DFT results

r2SCAN+rVV10 predicts that a vacuum-separated Hf0.5Zr0.5O2 (110) slab containing 6 cation planes and constructed from the tetragonal structure (space group P42/nmc) (3.6 × 3.6 × 5.2 Å cell setting, Hf/Zr ordered in alternate layers, 1 O removed per 26 Å² of each surface and 2 F added per atom removed) (remark: not checked against measurements) has an E_rel of the parent crystal (reference: bulk monoclinic P21/c) of 94.9 meV per cation.
ωB97M-V//ωB97X-D3(BJ) predicts that the gas-phase dissociative ionization e⁻ + SiH2(NMe3) → SiH2 + NMe3⁺ + 2 e⁻ (remark: not checked against measurements) has a thermochemical threshold Eth(0 K) of 9.09 eV.
PBEsol + Boltzmann transport with a constant relaxation time predicts that the lutetium germanide Lu3Ge4 (Cmcm) (structure optimized with r2SCAN, axes chosen so that c > b > a) (remark: the same calculation in r2SCAN missed its lab check on Hall coefficients for a constant mean free path) has an ordinary low-field Hall coefficient RH for B ∥ a at 295 K (negative for electrons) of 5.18 ×10⁻¹⁰ m³/C, an ordinary low-field Hall coefficient RH for B ∥ b at 295 K (negative for electrons) of 9.43 ×10⁻¹⁰ m³/C, an ordinary weak-field Hall coefficient at 295 K with the field along the c axis (negative for electron-like carriers) of 8.49 ×10⁻¹⁰ m³/C and a directional mean of the ordinary Hall coefficient for ωcτ ≪ 1 at 295 K (RH < 0 for electrons) of 7.70 ×10⁻¹⁰ m³/C.
harmonic transition-state theory on optB88-vdW//rev-vdW-DF2 predicts that PO_ads → O_ads + P_ads on Al3Ta(110), Al-terminated (remark: the same calculation in rev-vdW-DF2 missed its lab check on barriers; the saddle is mainly another motion than the bond's breaking) has a log₁₀ of the forward rate constant kf (s⁻¹) at 200 °C of 10.6, a log₁₀ of the forward rate constant kf (s⁻¹) at 300 °C of 11.0, a log₁₀ of the forward rate constant kf (s⁻¹) at 400 °C of 11.2 and a base-10 logarithm of the per-site reverse rate constant in s⁻¹ at 300 °C and unit coverages of -2.4.
PBEsol ΔSCF on r2SCAN+rVV10 geometries gives a Ta atom (bonded to 5 N, and to 2 Al of the surface) of intact adsorbed Ta(NMe2)5 on clean (110) surface of RuAl (adsorption density 1.00 nm⁻²) (remark: not checked against measurements; at best metastable, as a reacted form is lower; less sure for a transition metal in a compound) a core-level Ta 4f7/2 binding-energy shift (relative to Ta bonded to 5 N in gaseous Ta(NMe2)5, after adding the adsorbate-free surface's work function) of -0.05 eV.
LAK on r2SCAN geometries predicts that a Zn atom (bonded to 4 O; 3.90 Å from the defect) at an O vacancy (charge 0; the missing O was bonded to 1 In, 1 Ga and 2 Zn; nearest metals In at 1.5 Å, Ga at 1.8 Å, Zn at 2.2 Å, Zn at 2.7 Å and Ga at 3.5 Å) in amorphous InGaZnO4 quenched at 3 K/ps (remark: such values missed their lab check; a learned potential made the glass; includes a lasting rearrangement of the glass) has a ⁶⁷Zn NQCC (C_Q) of 21.7 MHz.
PBEsol (partly with r2SCAN force constants) + T-matrix and Boltzmann transport predicts that the point defect Si(i) in zinc blende BP (F-43m) (+2 charge state, 1 × 10²⁰ defects per cm³, excluding phonon scattering by free carriers) (remark: the same calculation in r2SCAN missed its lab check on dopants that give free carriers; from a small supercell, whose images affect the defect strongly; the force constants are rough) has a defect contribution to the mean phonon scattering rate at 1.5 THz of 0.12 ns⁻¹, a defect contribution to the mean phonon scattering rate at 2 THz of 0.39 ns⁻¹, a defect contribution to the mean phonon scattering rate at 3 THz of 2.5 ns⁻¹, a defect contribution to the mean phonon scattering rate at 4 THz of 12 ns⁻¹, a defect contribution to the mean phonon scattering rate at 6 THz of 200 ns⁻¹ and a defect contribution to the mean phonon scattering rate at 8 THz of 150 ns⁻¹.
LDA gives monoclinic (P21/c) HfO2 with In on 6.25% of the cation sites and compensating vacancies on 1.56% of the O sites (clamped to the polar phase's (001) plane at +2% biaxial strain, in its own lowest orientation, one quasi-random Hf30In2O63 cell) (remark: not checked against measurements) a smallest pseudocubic lattice constant of 5.079 Å, an intermediate pseudo-cubic cell parameter of 5.087 Å and a largest pseudocubic lattice parameter of 5.287 Å.